First-principles data

Calculations on the reaction O-H* + MoO2Cl2 → O-MoO2Cl* + HCl at a full inhibitor layer of hexamethyldisilazane (bound by SiMe3(NHSiMe3) + H* → SiC3H9* + SiC3H11N; 2.8 per nm²), less one molecule per cell, on a-SiO2 slab with 4.1 surface OH per nm² (1.45 nm² of surface per supercell) with r2SCAN+rVV10 (remark: one patch of a glass that a learned potential made; the slab has a lower form) yield a Bader charge on the reacting O atom in the transition state of -1.40 e, a Bader charge on the reacting H atom in the transition state of 0.52 e, a Bader charge on the reacting Mo atom in the transition state of 2.56 e and a Bader charge on the reacting Cl atom in the transition state of -0.57 e.